First-principles data

hybrid DFT (HSE06) predicts that rhombohedral titanium boride (TiB2) [R-3m] has a computed electronic band gap of 0.0 eV. Experimentally, TiB2 (P6/mmm) has a band gap of 0 eV (a metal, no gap). HISS gives rhombohedral palladium selenide (PdSe) [R-3m] a computed electronic band gap of 0.0 eV. Experimentally, PdSe (P42/m) has a band gap of 0.2 eV (thermal gap). DFT (PBEsol) predicts that trigonal Ca3Sc3Sn2TaO14 [P321] has a computed electronic band gap of 2.9 eV. DFT (PBEsol) gives trigonal chromium molybdenum vanadium nitride (Cr2MoVN4) [P3m1] (P3m1 configuration, 9% heteroatomic pairs) a computed electronic band gap of 0.0 eV. DFT (PBEsol) gives tetragonal FeCo3Al2 intermetallic [P4/mmm] (uniaxially strained by +1% along [001]) a computed electronic band gap of 0.0 eV. DFT (r2SCAN) gives orthorhombic TiMo7 intermetallic [Cmmm] ((100) in-plane biaxial strain of -3%) a computed electronic band gap of 0.0 eV. TM gives monoclinic C2HgN2Se2 [C2/m] (under 2 GPa pressure) a computed electronic band gap of 1.9 eV. HSE06+D3(BJ) predicts that orthorhombic OF2 [Pnma] (under 8 GPa pressure) has a computed electronic band gap of 4.9 eV. vdW-DF-cx gives monoclinic tantalum manganese selenide (TaMnSe5) [P2_1/m] (magnetic moments reversed on every other (010) plane) a computed electronic band gap of 0.0 eV. hybrid DFT (HSE06) predicts that weberite-type La3NbO7 [Pnma] has a computed electronic band gap of 4.4 eV. Experimentally, La3NbO7 (phase not stated) has a band gap of 3.9 eV (powder). WC gives monoclinic YAl2BN4 [P2/m] a computed electronic band gap of 0.3 eV. rVV10 predicts that monoclinic Sn2GeZnO4 [Pm] has a computed electronic band gap of 0.7 eV. DFT (r2SCAN) predicts that monoclinic Ca5Pt4 intermetallic [C2/m] ((001) in-plane biaxial strain of +0.75%) has a computed electronic band gap of 0.0 eV. DFT (PBEsol) predicts that tetragonal LaMn2Si2C [P4/mmm] (nonmagnetic calculation) has a computed electronic band gap of 0.0 eV. HISS gives orthorhombic C4H10N2O4 [Pccn] (under biaxial strain of +2% in the (010) plane, other dimensions fixed) a computed electronic band gap of 7.9 eV. r2SCAN+rVV10 predicts that orthorhombic Hf3GeO [Cmcm] has a computed electronic band gap of 0.0 eV.